compound; case; theory; remark; effective coordination number of Sr; largest displacement of Sr from its ideal site [Å]; largest displacement of O from its ideal site [Å]
rock-salt SrO with 4 Ba for Sr in 16 formula units; one quasi-random cell, stress-free, space group P1; r2SCAN+rVV10; not checked against measurements; 6; 0.07; 0.16